First-principles data

r2SCAN predicts that Ho$_{3}$Cu$_{4}$Sn$_{4}$ [No. 71] has a g(E$_{F}$) of 0.19 per eV per atom.
r2SCAN gives YScPdCu [No. 38] a G-modulus of 24.4 GPa, an E of 67.0 GPa, a ν of 0.37, a D$_{calc}$ of 6.27 g/cm³, a bulk modulus −V(∂P/∂V) of 84.9 GPa and an elastic anisotropy (universal index) of 0.47.
r2SCAN predicts that HfZr5Ru6 [Immm] has a real part of the dielectric function at 633 nm of 4.6 and an imaginary part of the dielectric function at 633 nm of 24.
r2SCAN predicts that Ca2Ag2Au [C2/m] has an intraband plasma frequency of 3.81 eV, a Fermi velocity v$_{F}$ (rms) of 5.82 ×10⁵ m/s, a λ × ρ$_{0}$ of 21.4 ×10⁻¹⁶ Ω m², a min. plasma freq. of 3.67 eV, a Drude plasma energy (maximum over directions) of 3.91 eV and a figure of merit ρλ along the optimal transport axis of 19.6 ×10⁻¹⁶ Ω m².